Calculated properties

HISS predicts that a (010) film of CaPb2Te3 (about 10 Å thick, with Ba for the outermost Ca) has a theoretical smallest direct gap of 1.817 eV.

HISS gives the (010) surface of Ag4SiSe4 (space group Cm) (13.2 Å film) a theoretical smallest direct gap of 1.006 eV.

r2SCAN meta-GGA predicts that lithium beryllium nitride (LiBeN) (space group P21/c) has a theoretical smallest direct gap of 3.478 eV.

HSE06 hybrid DFT gives the (11-20) surface of rubidium sodium lead arsenide (RbNaPb2As2) (space group P3m1) (6.4 Å film) a theoretical smallest direct gap of 0.746 eV.